Calculations on Sr₃Ca₂O₅ in P6₃/mmc, no. 194 with r2SCAN yield a calculated band gap of 3.80 eV.

Calculations on a VCoAl₂(103) slab in P4/mmm, no. 123 with r2SCAN yield a work function of 4.45 eV.

With r²SCAN+U+rVV10, we obtain for CoWO₄(CO₂) in C2/m, no. 12 (remark: the magnetic order is undecided) a magnetic moment of 0.31 μB/atom.

Calculations on Ba₄Ga₁₀Sb₄O₁₇ in P1, no. 1 (nonmagnetic calculation) with r2SCAN yield a calculated least direct gap of 0.44 eV.

Calculations on MnFe in Pmmn, no. 59 with r2SCAN yield a magnetic moment of 0.00 μB/atom.

With r2SCAN, we obtain for MoMnC in Fdd2, no. 43 a formation energy of -0.09 eV/atom.

With HSE06, we obtain for barium telluride (BaTe) in Pm3̄m, no. 221 a calculated band gap of 1.46 eV.

Calculations on Sr2SnC3 in Pbam with r²SCAN+rVV10 yield a formation energy of -0.30 eV/atom.

Experimentally, Bi2O3 (P21/c) has a density of 9.371 g/cm³ (α (bismite), 298 K, X-ray density) and a cohesive energy of 3.573 eV per atom (monoclinic, 0 K). With r²SCAN+rVV10, we obtain for alpha-bismuth oxide a density of 9.52 g/cm³ and a cohesive energy of 4.07 eV/atom.

Calculations on SrAl₃Ge₂ in P3̄m1, no. 164 with r2SCAN yield a formation energy of -0.37 eV/atom.

Calculations on Au₃AlO₄ in P1̄, no. 2 with r2SCAN yield a density of 10.94 g/cm³, an energy above competing phases of 65 meV/atom and a cohesive energy of 4.20 eV/atom.

With r2SCAN, we obtain for Mg2IrO4 in C2/m (remark: the magnetic order is undecided) a magnetic moment of 0.01 μB/atom.

Calculations on wurtzite LiBr in P63mc with the RPA on a second structure type (on r²SCAN's orbitals) yield a relative energy of the rock-salt form by the RPA of 4 meV per atom and an absolute RPA energy difference from the rock-salt form of 4 meV per atom.

With r2SCAN, we obtain for the (001) surface of Fe2CoPt in P4/mmm a surface energy of 2.28 J/m2.

Calculations on a Nb₂BN(010) slab in Cmcm, no. 63 with r2SCAN yield a work function of 2.85 eV.

Calculations on Co₄AgZn₅ in C222₁, no. 20 with PBEsol yield a shear modulus of 61 GPa and a Young's modulus of 162 GPa.